{"compound": "LaAu4", "space_group": "#139", "system": "197Au Mössbauer spectrum", "method": "r2SCAN", "quadrupole splitting ΔEQ of Au [mm/s]": -1.79, "Au-site Vzz [×10²¹ V/m²]": -14.8, "quadrupole asymmetry parameter for gold": 0.94}
{"compound": "Mn5Ir", "space_group": "#38", "method": "r2SCAN+SOC", "MAE per unit volume [MJ/m³]": 2.32, "MCA energy [meV per magnetic atom]": 0.25}